First-principles data

Task: estimate the DD-r2SCAN result for the point defect Cl_C in 3C-carborundum (space group F4̄3m, no. 216) (spin-polarized, total moment 1 μB at charge state +2 and 0 μB at charge state +1) (remark: such values missed their lab check).
Answer: classical (Franck-Condon) emission energy for radiative electron capture at charge +2 0.48 eV, vertical absorption energy for exciting an electron from the defect at charge +1 to the conduction band 0.73 eV, vertical optical emission energy, defect to valence band, charge +1 before capture 1.87 eV and vertical optical transition energy for hole ionization at q = +2 2.12 eV

Q: What does r²SCAN give for the point defect Mo_Ga in gallium monophosphide (spin-polarized, total moment 2 μB at charge state +1 and 1 μB at charge state 0) (remark: such energies were too low in their lab check)?
A: The classical (Franck-Condon) emission energy for radiative electron capture at charge +1 is 1.02 eV, the vertical absorption energy for exciting an electron from the defect at charge 0 to the conduction band is 1.19 eV, the vertical optical emission energy, defect to valence band, charge 0 before capture is 0.66 eV and the vertical optical transition energy for hole ionization at q = +1 is 0.82 eV.